Simulation summary

| crystal | space group | method | result |
|---|---|---|---|
| CoLiBr₃ | Ama2, orthorhombic | r2SCAN+U+rVV10 | m_e*[001] 4.3 mₑ; electron m* (∥ a) 26 mₑ |
| Pd₃Ca₂O₈ | R3̄m, rhombohedral | DFT-r2SCAN | electron effective mass in the ab plane 1.9 mₑ; m_e*[001] 1.5 mₑ |
| Ag(AsF6)2 | P-1 | r2SCAN+rVV10 | conduction-band effective mass at 2° to the b direction 5.2 mₑ; m_n* at 28° to the bc-plane normal 44 mₑ |
| C₇H₁₅N₃O₅ | P2₁, monoclinic | r2SCAN+rVV10 | m_e* (10° from [100]) 4.3 mₑ; effective mass of electrons along the crystallographic b axis 13 mₑ; electron effective mass at 10° from c* 30 mₑ |